Zr dopant at the coincidence-site-lattice interface between Mo(110) and two stacked graphene sheets, substituting on the most compressed Mo site, one solute atom per 1.12 nm², matched at 16:22 surface cells, rotated by 6.2°, graphene strained by -0.1% and -2.6% | r2SCAN+rVV10 (remark: not checked against measurements; an idealized interface, with no sites tried inside the graphene) | segregation energy relative to a substitutional site in bulk Mo (negative = favorable segregation) -0.79 eV
Bi at the Σ13 (510)[001] symmetric tilt grain boundary in bcc Mo, one solute atom per 0.76 nm² | GGA-PBEsol (remark: the same calculation in r2SCAN missed its lab check) | lowest segregation energy, referenced to a substitutional site in bulk Mo (negative values favour segregation) -1.92 eV
rhenium at the coincidence-lattice interface between the (110) face of Mo and the (0001) face of Ti, substituting on the most open Mo site, one solute atom per 1.05 nm², matched at 15:14 surface cells, rotated by 0.4°, Ti strained by 1.4% and -0.6% | r²SCAN (remark: not checked against measurements; an idealized interface, with no sites tried inside the Ti; the partner has distorted; a lower, rearranged form isn't counted; may depend strongly on the coverage) | segregation energy relative to a substitutional site in bulk Mo (negative = favorable segregation) -0.31 eV
interfacial Ni at coincident Mo(110)/w-AlN(000-1) (N-terminated), substituting on the most compressed Mo site, one solute atom per 0.84 nm², matched at 6:5 surface cells, rotated by 19.5°, AlN strained by 1.4% and -0.6% | r²SCAN (remark: not checked against measurements; an idealized interface, with no sites tried inside the AlN) | segregation energy relative to a substitutional site in bulk Mo (negative = favorable segregation) -0.89 eV
Au at the coincidence interface of Mo(110) with TiN(001), one solute atom per 0.84 nm², matched at 12:10 surface cells, rotated by 26.2°, TiN strained by -1.9% and -4.1% | GGA-PBEsol (remark: not checked against measurements; an idealized interface, with no sites tried inside the TiN) | lowest segregation energy, referenced to a substitutional site in bulk Mo (negative values favour segregation) -1.10 eV
Zr at the coincidence interface of Mo(110) with Ta-terminated WC-type TaN(0001), substituting on the most compressed Mo site, one solute atom per 1.05 nm², matched at 15:14 surface cells, rotated by 0.4°, TaN strained by 1.4% and -0.7% | r²SCAN (remark: not checked against measurements; an idealized interface, with no sites tried inside the TaN) | segregation energy relative to a substitutional site in bulk Mo (negative = favorable segregation) 0.07 eV
iron at the coincidence-lattice interface between Mo(110) and bcc Ta(110), one solute atom per 0.63 nm², matched at 9:8 surface cells, rotated by 19.5°, Ta strained by 1.1% and 1.1% | GGA-PBEsol (remark: not checked against measurements; an idealized interface, with no sites tried inside the Ta; an atom of the conductor has entered the other material) | lowest segregation energy, referenced to a substitutional site in bulk Mo (negative values favour segregation) -0.98 eV
bismuth at the coincidence-lattice interface between the (110) face of Mo and the (0001) face of Ru, substituting for Mo 1.2 Å from the interface plane, one solute atom per 1.05 nm², matched at 15:16 surface cells, rotated by 24.7°, Ru strained by 3% and 0.9% | r²SCAN (remark: not checked against measurements; an idealized interface, with no sites tried inside the Ru) | segregation energy relative to a substitutional site in bulk Mo (negative = favorable segregation) -0.65 eV
Ga at the coincidence interface of Mo(110) with β-Si3N4(0001), substituting for Mo 1.2 Å from the interface plane, one solute atom per 1.05 nm², matched at 15:2 surface cells, rotated by 19.5°, Si3N4 strained by 3.6% and 1.5% | r²SCAN (remark: not checked against measurements; an idealized interface, with no sites tried inside the Si3N4) | segregation energy relative to a substitutional site in bulk Mo (negative = favorable segregation) -0.55 eV
Bi segregant at the Al-terminated Mo(110)/α-Al2O3(0001) coincidence interface, substituting on the most open Mo site, one solute atom per 0.77 nm², matched at 11:4 surface cells, rotated by 7.1°, Al2O3 strained by 2.4% and -3.9% | r²SCAN (remark: not checked against measurements; an idealized interface, with no sites tried inside the Al2O3; the cell's two interfaces act on each other across the thin layer) | segregation energy relative to a substitutional site in bulk Mo (negative = favorable segregation) -1.96 eV